Calculated properties

bare Ru(0001), reaction Ru(acac)2(CO)2 → Ru(acac)2(CO)* + CO* (Ru(acac)2(CO)2 = bis(acetylacetonato)dicarbonylruthenium) at a full inhibitor layer of butanethiol (bound by BuSH → C4H9S* + ½ H2; 5.7 per nm²), 1.57 nm² cell, gas at 10 Pa; transition-state theory on rev-vdW-DF2//r²SCAN+rVV10 (remark: not checked against measurements; a surface atom is drawn up, over an unknown barrier; from a constrained structure, not a true saddle; with estimated vibrations); Arrhenius activation energy of the surface reaction starting from the adsorbed state at 250 °C: 5.94 eV; log k (base 10, k in s⁻¹) for the surface reaction from the adsorbed state at 250 °C: -45.8; log10 of the reactive sticking coefficient at 250 °C: -60.7
bare a-HfO2, reaction [C6H5N]H* + Hf(NMe2)4 → [C6H5N]Hf(NMe2)3* + HNMe2 (Hf(NMe2)4 = tetrakis(dimethylamido)hafnium) at a full inhibitor layer of aniline (bound by aniline → C6H6N* + H*; 1.7 per nm²), 1.19 nm² cell, gas at 10 Pa; transition-state theory on ωB97M-V//r²SCAN+rVV10 (remark: not checked against measurements; one patch of a glass that a learned potential made; with estimated vibrations); Arrhenius activation energy of the surface reaction starting from the adsorbed state at 250 °C: 2.18 eV; log k (base 10, k in s⁻¹) for the surface reaction from the adsorbed state at 250 °C: -7.9; log10 of the backward rate constant (s⁻¹) at 250 °C: 3.4; log10 of the reactive sticking coefficient at 250 °C: -13.0
pristine Cu(111), reaction C6H5S* + H2O → PhSH + OH* at a full inhibitor layer of benzenethiol (bound by PhSH → C6H5S* + ½ H2; 5.4 per nm²), 1.48 nm² cell, gas at 10 Pa; transition-state theory on optB88-vdW//r²SCAN+rVV10 (remark: r2SCAN+rVV10 missed its lab check on layers' densities and losses; includes a rearrangement of the surface); Arrhenius activation energy of the surface reaction starting from the adsorbed state at 250 °C: 0.44 eV; log k (base 10, k in s⁻¹) for the surface reaction from the adsorbed state at 250 °C: 9.2
pristine W(110), reaction [C4H9S]* + HfCp2Cl2 → Cl* + [C4H9S]Hf(C5H5)2Cl (HfCp2Cl2 = dichlorobis(cyclopentadienyl)hafnium) at a full inhibitor layer of butanethiol (bound by BuSH → C4H9S* + ½ H2; 6.1 per nm²), 1.48 nm² cell, gas at 10 Pa; transition-state theory on r²SCAN+rVV10 (remark: not checked against measurements; an inhibitor lifts off the surface, over an unknown barrier; from a constrained structure, not a true saddle; with estimated vibrations); Arrhenius activation energy of the surface reaction starting from the adsorbed state at 250 °C: 5.95 eV; log10(ν / s⁻¹) of the reaction out of the adsorbed state at 250 °C: 12.0; log k (base 10, k in s⁻¹) for the surface reaction from the adsorbed state at 250 °C: -45.3; log10 of the reactive sticking coefficient at 250 °C: -60.4
hydroxylated α-cristobalite SiO2(101) (4.9 single silanols/nm²), reaction Mo(CO)6 → Mo(CO)5* + CO, 1.63 nm² cell, gas at 10 Pa; transition-state theory on optB88-vdW//r²SCAN+rVV10 (remark: r2SCAN+rVV10 missed its lab check on sticking probabilities); Arrhenius activation energy of the surface reaction starting from the adsorbed state at 250 °C: 1.27 eV; log k (base 10, k in s⁻¹) for the surface reaction from the adsorbed state at 250 °C: 0.7; log10 of the backward rate constant (s⁻¹) at 250 °C: 6.3; log10 of the reactive sticking coefficient at 250 °C: -10.6
amorphous WO3 with 4.1 OH per nm² (a model of tungsten's native oxide), reaction O-H* + HfCl4 → O-HfCl3* + HCl at a full inhibitor layer of trimethoxy(propyl)silane (bound by Si(nPr)(OMe)3 + H* → SiC5H13O2* + CH4O; 2.0 per nm²), 1.46 nm² cell, gas at 10 Pa; transition-state theory on ωB97M-V//r²SCAN+rVV10 (remark: not checked against measurements; a higher saddle may lie on the way; an unconfirmed saddle; one patch of a glass that a learned potential made; with estimated vibrations); Arrhenius activation energy of the surface reaction starting from the adsorbed state at 250 °C: 1.08 eV; log k (base 10, k in s⁻¹) for the surface reaction from the adsorbed state at 250 °C: 2.7; log10 of the backward rate constant (s⁻¹) at 250 °C: 4.6; log10 of the reactive sticking coefficient at 250 °C: -5.2
pristine Mo(110), reaction Si(NCO)4 → Si(NCO)3* + NCO* at a full inhibitor layer of butanethiol (bound by BuSH → C4H9S* + ½ H2; 5.9 per nm²), less one molecule per cell,, 1.54 nm² cell, gas at 10 Pa; transition-state theory on rev-vdW-DF2//r²SCAN+rVV10 (remark: not checked against measurements; from a constrained structure, not a true saddle; the inhibitors move aside, over an unknown barrier; the top may be a constrained point on the way into the layer; with estimated vibrations); Arrhenius activation energy of the surface reaction starting from the adsorbed state at 250 °C: 1.44 eV; log k (base 10, k in s⁻¹) for the surface reaction from the adsorbed state at 250 °C: -1.8; log10 of the backward rate constant (s⁻¹) at 250 °C: -0.7; log10 of the forward rate per site in s⁻¹ at 250 °C, ignoring the reverse reaction: -12.0
amorphous Al2O3 with 7.2 F per nm², reaction F* + Hf(MeCp)2Me(OMe) → OMe* + Hf(MeCp)2MeF (Hf(MeCp)2Me(OMe) = methoxo(methyl)bis(methylcyclopentadienyl)hafnium), 2.22 nm² cell, gas at 10 Pa; transition-state theory on rev-vdW-DF2//r²SCAN+rVV10 (remark: this method missed its lab check on sticking probabilities; a higher saddle may lie on the way; one patch of a glass that a learned potential made; the slab has a lower form); Arrhenius activation energy of the surface reaction starting from the adsorbed state at 250 °C: 1.20 eV; log k (base 10, k in s⁻¹) for the surface reaction from the adsorbed state at 250 °C: 0.6; log10 of the backward rate constant (s⁻¹) at 250 °C: 7.4; log10 of the reactive sticking coefficient at 250 °C: -2.3
TiN(111) terminated by a full O overlayer where the next N plane would sit, with one H per three O, reaction O-H* + Ru(acac)2(CO)2 → O-Ru(acac)(CO)2* + Hacac (Ru(acac)2(CO)2 = bis(acetylacetonato)dicarbonylruthenium), 1.62 nm² cell, gas at 10 Pa; transition-state theory on rev-vdW-DF2//r²SCAN+rVV10 (remark: this method missed its lab check on sticking probabilities; from a constrained structure, not a true saddle; its electronic state is in doubt; with estimated vibrations); Arrhenius activation energy of the surface reaction starting from the adsorbed state at 250 °C: 0.81 eV; log k (base 10, k in s⁻¹) for the surface reaction from the adsorbed state at 250 °C: 3.3; log10 of the reactive sticking coefficient at 250 °C: -10.8
H-covered Si0.5Ge0.5(100)-(2×1) in which both atoms of every dimer carry one H each, reaction Ge-H* + Ru(dmbd)(CO)3 → Ge-Ru(CO)3(dmbd·H)* (Ru(dmbd)(CO)3 = tricarbonyl(2,3-dimethylbutadiene)ruthenium), 1.22 nm² cell, gas at 10 Pa; transition-state theory on optB88-vdW//r²SCAN+rVV10 (remark: r2SCAN+rVV10 missed its lab check on sticking probabilities; one random arrangement of the alloy; the saddle may be that of another motion); Arrhenius activation energy of the surface reaction starting from the adsorbed state at 250 °C: 1.26 eV; log k (base 10, k in s⁻¹) for the surface reaction from the adsorbed state at 250 °C: 0.3; log10 of the backward rate constant (s⁻¹) at 250 °C: 1.7; log10 of the forward rate per site in s⁻¹ at 250 °C, ignoring the reverse reaction: -7.5
hydroxylated rutile-type SnO2(110) with 4.7 μ1-OH and 4.7 μ2-OH per nm², reaction O-H* + MoO2Cl2 → O-MoO2Cl* + HCl at a full inhibitor layer of (dimethylamino)trimethylsilane (bound by SiMe3(NMe2) + H* → SiC3H9* + C2H7N; 2.3 per nm²), 1.29 nm² cell, gas at 10 Pa; transition-state theory on optB88-vdW//r²SCAN+rVV10 (remark: not checked against measurements; from a constrained structure, not a true saddle; sensitive to the slab's thickness; the products lie above the transition state; with estimated vibrations); Arrhenius activation energy of the surface reaction starting from the adsorbed state at 400 °C: 0.69 eV; log k (base 10, k in s⁻¹) for the surface reaction from the adsorbed state at 400 °C: 7.3; log10 of the reactive sticking coefficient at 400 °C: -8.6
clean (111) face of CoSi2 exposing a Si-Co-Si triple layer, reaction Hf(NMe2)4 → C8H23HfN4* + H* (by C-H scission; Hf(NMe2)4 = tetrakis(dimethylamido)hafnium) at a full inhibitor layer of (dimethylamino)trimethylsilane (bound by SiMe3(NMe2) → SiC5H14N* + H*; 2.7 per nm²), less one molecule per cell,, 1.10 nm² cell, gas at 10 Pa; transition-state theory on r²SCAN+rVV10 (remark: not checked against measurements; with estimated vibrations); Arrhenius activation energy of the surface reaction starting from the adsorbed state at 250 °C: 1.43 eV; log10(ν / s⁻¹) of the reaction out of the adsorbed state at 250 °C: 6.5; log k (base 10, k in s⁻¹) for the surface reaction from the adsorbed state at 250 °C: -7.3; log10 of the backward rate constant (s⁻¹) at 250 °C: 5.7; log10 of the reactive sticking coefficient at 250 °C: -16.2
hydroxylated monoclinic ZrO2(-111), with 4.5 bridging OH per nm², carrying the product of O-H* + Mo(MeCp)(CO)2(NO) → O-Mo(CO)2(NO)* + MeCpH, reaction Mo(CO)2(NO)* + H2 → Mo(CO)(NO)(H2)* + CO (with further changes of bonds, with the co-reactant's H-H bond parted), 1.33 nm² cell, gas at 10 Pa; transition-state theory on optB88-vdW//r²SCAN+rVV10 (remark: not checked against measurements; the reference surface relaxed to a lower form); Arrhenius activation energy of the surface reaction starting from the adsorbed state at 250 °C: 1.05 eV; log k (base 10, k in s⁻¹) for the surface reaction from the adsorbed state at 250 °C: 0.0; log10 of the backward rate constant (s⁻¹) at 250 °C: 12.4; log10 of the reactive sticking coefficient at 250 °C: -12.1
pristine Co(0001), reaction Mo(PhEt)2 → Mo(PhEt)* + PhEt* (Mo(PhEt)2 = bis(ethylbenzene)molybdenum), 1.47 nm² cell, gas at 10 Pa; transition-state theory on rev-vdW-DF2//r²SCAN+rVV10 (remark: this method missed its lab check on sticking probabilities; from a constrained structure, not a true saddle; the adsorbed molecule has a nearly broken bond; with estimated vibrations); Arrhenius activation energy of the surface reaction starting from the adsorbed state at 250 °C: 0.12 eV; log k (base 10, k in s⁻¹) for the surface reaction from the adsorbed state at 250 °C: 11.1